According to ωB97X-D3(BJ), the protolytic elimination of H₂ from AlH(CH₃)₂ + PH₃ to form Al(CH₃)₂(PH₂) in the gas phase has a Al-P distance (new bond in the first product) of 2.32 Å, a Al-P Mayer bond order (new bond in the first product) of 1.06, a Hirshfeld charge on the Al in the first product of 0.52 e, a H-H distance (new bond in the second product) of 0.76 Å and a H-H Mayer bond order (new bond in the second product) of 1.00.
According to ωB97X-D3(BJ), the protolytic elimination of CH₄ from Al(CH₃)₃ + PH₃ to form Al(CH₃)₂(PH₂) in the gas phase has a Al-P distance (new bond in the first product) of 2.32 Å, a Al-P Mayer bond order (new bond in the first product) of 1.06, a Hirshfeld charge on the Al in the first product of 0.52 e, a H-C distance (new bond in the second product) of 1.10 Å and a H-C Mayer bond order (new bond in the second product) of 1.00.